Calculated properties

At the optB88-vdW level, La4B2N5 (C2/m, No. 12) shows a density of states within about 0.4 eV of the Fermi energy of 0.131 states/eV per atom.

At the rev-vdW-DF2 level, CsRbAg6Te4 (cesium rubidium silver telluride) (C2/m, No. 12) shows a formation energy per atom of -0.30 eV per atom.

According to vdW-DF2, the (11-20) surface of SrRh2Zn (R-3m) (10.9 Å film) has a WF of 3.49 eV.

At the HSE06 level, a (110) slab of Pt-Au compound Pt2Au (I4/mmm, No. 139) (slab thickness = 7.9 Å) (remark: doubtful: it includes the strain energy of another functional's geometry) shows a surface energy σ of 1.64 J m-2.

According to HSE06, K2Ni3S4 (potassium nickel sulfide) (Fddd, No. 70) has a calculated direct gap Eg,dir of 2.452 eV.

At the r2SCAN-L level, the Yb-Ni-Cd compound YbNi4Cd (F-43m, No. 216) (remark: 4f moments left out) shows a density of states within about 0.4 eV of the Fermi energy of 1.020 states/eV per atom and a maximum local spin moment of 0.228 μB.

At the HSE06 level, a (010) slab of AgSn2As3 (silver tin arsenide) (Cc, No. 9) (slab thickness = 6.4 Å) shows a WF of 4.92 eV.

According to PBEsol, Zr3Nb3Sn2Pb (P-62m) has a density of states within about 0.4 eV of the Fermi energy of 0.987 states/eV per atom.

According to TM, Pt_Ir in Mo-Ir compound Mo3Ir (Pm-3n, No. 223) (1 out of 8) has a density of states within about 0.4 eV of the Fermi energy of 1.090 states/eV per atom.

According to r2SCAN+rVV10, Ni substituting for Ti in SrTiO3 (Imma) (1 in 6) has a substitutional energy of 8.09 eV.

At the BEEF-vdW level, a neutral Sr vacancy in Sr2TiTaO6 (Fm-3m) (30-atom cell, from the pure elements) (remark: doubtful: it includes the strain energy of another functional's geometry) shows an E_f of 2.61 eV.

At the PBEsol level, Y_Mo in molybdenum diphosphide (MoP2) (Cmc21, No. 36) (1 out of 12) shows a density of states within about 0.4 eV of the Fermi energy of 0.244 states/eV per atom.

According to AM05, Ga_Si in K2NiF4-type dicalcium silicate (1 out of 5) has a calculated max. energy gap near EF of 4.392 eV and a calculated electronic gap between occupied and empty levels of 0.000 eV.

At the PBEsol level, Ti_Sc in Sc2SbBi (P63/mmc, No. 194) (1 out of 16) shows a density of states within about 0.4 eV of the Fermi energy of 0.390 states/eV per atom.

At the SCAN level, the (010) surface of LiTaO3 (Cmcm) (3.8 Å film) (remark: doubtful: it includes the strain energy of another functional's geometry) shows a surface energy σ of 3.41 J m-2.

According to WC, BeCu2I4 (beryllium copper iodide) (I-42m, No. 121) has an electron effective mass m* of 0.23 m_e.

At the HSE12s level, the (010) surface of Ca2PtAu (Amm2) (5.8 Å film) shows a WF of 3.07 eV.

At the PBEsol level, the Ni-Fe-Co-Pd compound Ni2Fe2Co2Pd (Pm, No. 6) shows a calculated Eg of 0.00 eV.

According to EV93, the (100) surface of LaRu2GeN (Cmcm) (7.9 Å film) has a density of states within about 0.2 eV of the Fermi energy of 0.750 states/eV per atom.

At the r²SCAN level, Pt_Bi (site 2 of 2) in bismuth tantalate (BiTaO4) (P-1, No. 2) (1 out of 4) shows a total spin magnetic moment of the cell of 1 μB and a maximum local spin moment of 0.443 μB.

According to HSE06, Bi substituting for Te in a sheet of Te2SeO7 (1 in 8) has a calculated max. energy gap near EF of 3.252 eV, a calculated electronic gap between occupied and empty levels of 1.194 eV, a total spin magnetic moment of the cell of 1 μB and a maximum local spin moment of 0.168 μB.

At the HSE06 level, the Zr-Ni-Ag compound Zr2Ni2Ag (P4/mbm, No. 127) (remark: doubtful: it includes the strain energy of another functional's geometry) shows a formation energy per atom of -0.36 eV per atom.

According to PBEsol, a (010) slab of Ru-Ni-Cu compound RuNiCu (Imm2, No. 44) (slab thickness = 3.6 Å) has a surface energy σ of 2.41 J m-2.

According to r²SCAN, the Ti-Al-Cu compound TiAlCu6 (Pmm2, No. 25) has a density of states within about 0.4 eV of the Fermi energy of 0.430 states/eV per atom and an excess enthalpy over a mechanical mixture of Pmmn TiCu3 and Pmmn AlCu3 of 28.69 meV/atom.

According to r²SCAN, Cr_Mn in Ta-Mn-Ir-Rh compound TaMnIrRh (I-4m2, No. 119) (1 out of 8) (remark: doubtful: it relaxed to a cell whose proportions differ from the given one's by over 8%) has a density of states within about 0.4 eV of the Fermi energy of 0.512 states/eV per atom, a DOS spin polarization near EF of -6.01 %, a total spin magnetic moment of the cell of 0.942 μB and a maximum local spin moment of 4.035 μB.

At the PET-OMat-S (machine-learned potential) level, Cs2BaCd2Te4 (C2/m) shows a lowest optical-branch frequency at the BZ center (negative for an imaginary mode) of 30.86 cm^-1.

At the PET-OMat-S (machine-learned potential) level, Ta2NbCN2 (P3m1, No. 156) (remark: without LO-TO splitting) shows a highest-frequency Γ mode without LO–TO splitting of 664 cm^-1.

According to PBEsol, a (100) slab of Mg-Ti-Zn compound MgTiZn (P4/nmm, No. 129) (slab thickness = 7.9 Å) has a surface energy σ of 1.44 J m-2.

At the WC level, PtAgGa2 (Pmc21) (remark: doubtful) shows a density of states within about 0.4 eV of the Fermi energy of 0.262 states/eV per atom.

According to HSE06+D3(BJ), a sheet of ScHfTe4 (P2/m) (3 layers) has a calculated Eg of 0.00 eV.

According to HSE06, a (110) slab of Co-Pd-Ni compound Co3PdNi2 (P4/mmm, No. 123) (slab thickness = 5.3 Å) (remark: doubtful: the cells may be in different spin or electronic states, so their differences needn't come from the stated change) has a net spin moment of 1.41 μ_B/atom.

At the r²SCAN level, neutral Va_Ba (next to 5 Ag and 2 Cu) in Ba-Ag-Cu compound Ba4Ag3Cu (Pmm2, No. 25) (supercell of 32 atoms) shows a mean outward relaxation of the nearest neighbours around the defect of 0.074 Å and a largest atomic shift in the host crystal of 0.225 Å.